formula  space group  case  theory  in-plane normal stress σ_[010] at σ_max (+ for tension) [GPa]  tension-positive in-plane direct stress at right angles to [010] at the highest stress reached [GPa]  min. Al-As distance at max. stress (neighbors defined at zero strain) [Å]  maximum Al–As bond length at peak stress (bonds as defined in the unstrained crystal) [Å]
AlAs  F-43m  under uniaxial strain perpendicular to (100), in-plane lattice parameters fixed  r2SCAN meta-GGA  4.33  4.33  2.78  2.78